Relaxed structures from a DFT study of CO adsorbed on fluorinated MgO(111), with 13.1 bridging F per nm²

They can include metastable forms and reference structures, such as a clean host or a free molecule. Learned potentials proposed many of the starting structures, and made any amorphous part.

A slab (CF24Mg36O25), relaxed in r2SCAN+rVV10 with the first 24 atoms held:
86
Lattice="10.2758 0 0 -5.1379 8.8991 0 0 0 24" pbc="T T F"
F 3.424 0.003 5
F 8.561 0.003 5
F 0.855 1.486 5
F 5.992 1.486 5
F -1.715 2.969 5
F 3.424 2.969 5
F 0.855 4.452 5
F 5.992 4.452 5
F -1.714 5.936 5
F 3.424 5.936 5
F -4.283 7.419 5
F 0.855 7.419 5
Mg -0.002 0.003 5.961
Mg 5.136 0.003 5.961
Mg 2.567 1.486 5.961
Mg 7.705 1.486 5.961
Mg -0.002 2.969 5.961
Mg 5.136 2.969 5.961
Mg -2.571 4.452 5.961
Mg 2.567 4.452 5.961
Mg -0.002 5.936 5.961
Mg 5.136 5.936 5.961
Mg -2.571 7.419 5.961
Mg 2.567 7.419 5.961
O 1.711 0.003 7.177
O 6.849 0.003 7.177
O -0.858 1.486 7.177
O 4.28 1.486 7.177
O 1.711 2.969 7.177
O 6.849 2.969 7.177
O -0.858 4.452 7.177
O 4.28 4.452 7.177
O -3.427 5.936 7.177
O 1.711 5.936 7.177
O -0.858 7.419 7.177
O 4.28 7.419 7.177
Mg 3.423 0.003 8.388
Mg 8.561 0.003 8.389
Mg 0.854 1.486 8.389
Mg 5.993 1.486 8.388
Mg -1.714 2.969 8.388
Mg 3.423 2.97 8.388
Mg 0.855 4.452 8.388
Mg 5.992 4.453 8.388
Mg -1.715 5.935 8.388
Mg 3.423 5.936 8.389
Mg -4.284 7.419 8.389
Mg 0.855 7.419 8.388
O -0.002 0.003 9.6
O 5.136 0.003 9.599
O 2.567 1.486 9.6
O 7.705 1.486 9.6
O -0.002 2.969 9.6
O 5.136 2.97 9.6
O -2.571 4.453 9.6
O 2.567 4.452 9.6
O -0.002 5.935 9.599
O 5.136 5.935 9.599
O -2.57 7.419 9.6
O 2.567 7.419 9.6
Mg 1.71 0.003 10.816
Mg 6.849 0.003 10.817
Mg -0.858 1.486 10.817
Mg 4.28 1.487 10.814
Mg 1.711 2.97 10.816
Mg 6.849 2.969 10.816
Mg -0.858 4.452 10.815
Mg 4.28 4.453 10.816
Mg -3.428 5.936 10.816
Mg 1.711 5.936 10.817
Mg -0.857 7.419 10.811
Mg 4.279 7.419 10.817
F 3.424 0.003 11.776
F 8.561 0.004 11.776
F 0.855 1.487 11.776
F 5.991 1.486 11.776
F -1.714 2.97 11.776
F 3.424 2.969 11.776
F 0.854 4.452 11.776
F 5.993 4.452 11.776
F -1.714 5.937 11.777
F 3.423 5.935 11.776
F -4.283 7.419 11.773
F 0.853 7.419 11.774
O -0.891 7.443 14.519
C -2.017 7.479 14.538

A slab (CF24Mg36O25), relaxed in r2SCAN+rVV10 with the first 24 atoms held:
86
Lattice="10.2758 0 0 -5.1379 8.8991 0 0 0 24" pbc="T T F"
F 3.424 0.003 5
F 8.561 0.003 5
F 0.855 1.486 5
F 5.992 1.486 5
F -1.715 2.969 5
F 3.424 2.969 5
F 0.855 4.452 5
F 5.992 4.452 5
F -1.714 5.936 5
F 3.424 5.936 5
F -4.283 7.419 5
F 0.855 7.419 5
Mg -0.002 0.003 5.961
Mg 5.136 0.003 5.961
Mg 2.567 1.486 5.961
Mg 7.705 1.486 5.961
Mg -0.002 2.969 5.961
Mg 5.136 2.969 5.961
Mg -2.571 4.452 5.961
Mg 2.567 4.452 5.961
Mg -0.002 5.936 5.961
Mg 5.136 5.936 5.961
Mg -2.571 7.419 5.961
Mg 2.567 7.419 5.961
O 1.711 0.003 7.177
O 6.849 0.003 7.177
O -0.858 1.486 7.176
O 4.28 1.486 7.177
O 1.711 2.969 7.177
O 6.849 2.969 7.177
O -0.858 4.452 7.177
O 4.28 4.452 7.177
O -3.427 5.936 7.176
O 1.711 5.936 7.177
O -0.858 7.419 7.177
O 4.28 7.419 7.177
Mg 3.424 0.003 8.388
Mg 8.561 0.003 8.388
Mg 0.854 1.486 8.388
Mg 5.992 1.486 8.389
Mg -1.715 2.97 8.389
Mg 3.424 2.969 8.388
Mg 0.854 4.452 8.388
Mg 5.992 4.452 8.389
Mg -1.715 5.936 8.389
Mg 3.423 5.935 8.388
Mg -4.283 7.419 8.388
Mg 0.854 7.419 8.388
O -0.002 0.004 9.599
O 5.136 0.003 9.6
O 2.567 1.486 9.6
O 7.705 1.485 9.6
O -0.001 2.969 9.6
O 5.136 2.969 9.6
O -2.571 4.453 9.599
O 2.567 4.452 9.6
O -0.002 5.936 9.6
O 5.136 5.935 9.599
O -2.571 7.419 9.6
O 2.567 7.418 9.599
Mg 1.711 0.002 10.814
Mg 6.848 0.003 10.815
Mg -0.86 1.487 10.815
Mg 4.28 1.486 10.816
Mg 1.711 2.97 10.814
Mg 6.849 2.969 10.818
Mg -0.859 4.453 10.817
Mg 4.279 4.452 10.816
Mg -3.427 5.936 10.817
Mg 1.71 5.935 10.816
Mg -0.859 7.419 10.816
Mg 4.28 7.417 10.812
F 3.422 0.003 11.776
F 8.563 0 11.776
F 0.855 1.485 11.778
F 5.992 1.485 11.776
F -1.715 2.97 11.772
F 3.422 2.969 11.776
F 0.855 4.452 11.776
F 5.991 4.453 11.776
F -1.715 5.936 11.776
F 3.423 5.936 11.776
F -4.285 7.42 11.774
F 0.855 7.419 11.776
C 9.716 0.948 14.487
O 0.111 0.06 14.658

A slab (CF24Mg36O25), relaxed in r2SCAN+rVV10 with the first 24 atoms held:
86
Lattice="10.2758 0 0 -5.1379 8.8991 0 0 0 24" pbc="T T F"
F 3.424 0.003 5
F 8.561 0.003 5
F 0.855 1.486 5
F 5.992 1.486 5
F -1.715 2.969 5
F 3.424 2.969 5
F 0.855 4.452 5
F 5.992 4.452 5
F -1.714 5.936 5
F 3.424 5.936 5
F -4.283 7.419 5
F 0.855 7.419 5
Mg -0.002 0.003 5.961
Mg 5.136 0.003 5.961
Mg 2.567 1.486 5.961
Mg 7.705 1.486 5.961
Mg -0.002 2.969 5.961
Mg 5.136 2.969 5.961
Mg -2.571 4.452 5.961
Mg 2.567 4.452 5.961
Mg -0.002 5.936 5.961
Mg 5.136 5.936 5.961
Mg -2.571 7.419 5.961
Mg 2.567 7.419 5.961
O 1.711 0.003 7.177
O 6.849 0.003 7.177
O -0.858 1.486 7.177
O 4.28 1.486 7.177
O 1.711 2.969 7.177
O 6.849 2.969 7.177
O -0.858 4.452 7.177
O 4.28 4.452 7.177
O -3.427 5.936 7.177
O 1.711 5.936 7.177
O -0.858 7.419 7.177
O 4.28 7.419 7.177
Mg 3.424 0.003 8.388
Mg 8.561 0.003 8.389
Mg 0.854 1.486 8.388
Mg 5.992 1.486 8.389
Mg -1.715 2.969 8.389
Mg 3.424 2.969 8.388
Mg 0.854 4.453 8.388
Mg 5.992 4.452 8.389
Mg -1.715 5.936 8.388
Mg 3.424 5.936 8.388
Mg -4.284 7.419 8.388
Mg 0.854 7.419 8.388
O -0.002 0.003 9.6
O 5.136 0.003 9.6
O 2.567 1.486 9.599
O 7.705 1.486 9.6
O -0.001 2.969 9.6
O 5.136 2.969 9.6
O -2.571 4.453 9.6
O 2.567 4.453 9.599
O -0.002 5.935 9.6
O 5.136 5.936 9.6
O -2.571 7.419 9.6
O 2.567 7.419 9.6
Mg 1.711 0.002 10.814
Mg 6.849 0.003 10.816
Mg 4.28 1.486 10.817
Mg 9.417 1.486 10.816
Mg 1.712 2.969 10.811
Mg 6.848 2.969 10.817
Mg -0.859 4.452 10.816
Mg 4.28 4.452 10.817
Mg -3.427 5.936 10.816
Mg 1.711 5.936 10.814
Mg -0.858 7.419 10.816
Mg 4.28 7.419 10.816
F 3.422 0.003 11.776
F 8.562 0.002 11.776
F 0.855 1.487 11.777
F 5.992 1.486 11.776
F -1.714 2.969 11.774
F 3.422 2.969 11.774
F 0.855 4.452 11.776
F 5.992 4.453 11.776
F -1.714 5.936 11.776
F 3.423 5.936 11.776
F -4.283 7.42 11.776
F 0.855 7.418 11.776
C 0.575 2.974 14.542
O 1.701 2.965 14.509
